At the rVV10+SOC level, V2Pt2Se5Te3 (P3m1, no. 156) (in the Ta2Pt2Se5Te3 lattice) shows a magnetization M of 0.2 μ_B/atom.
According to optB86b-vdW+SOC, MnCoZrSi2 (I-4m2, no. 119) has a magnetization M of 0.3 μ_B/atom.
According to WC, Co2NiAl (Fm-3m, no. 225) (+1.6% uniaxial strain parallel to [111]) has a magnetization M of 0.6 μ_B/atom.
At the rev-vdW-DF2+SOC level, MnIr3O8 (R-3m) (-1% uniaxial strain along [11-20]) shows a magnetization M of 0.2 μ_B/atom.
At the r2SCAN+D3(BJ)-ATM level, ZrVS4 (P-3m1, no. 164) shows a magnetization M of 0.2 μ_B/atom.
According to r2SCAN, UNi2B2C (I4/mmm) has a magnetization M of 0.0 μ_B/atom.
According to r2SCAN, Ni6IrPt (P4/mmm, no. 123) has a magnetization M of 0.8 μ_B/atom.
At the r2SCAN level, Zr2MnIr2RuAl2 (P-4m2, no. 115) shows a magnetization M of 0.5 μ_B/atom.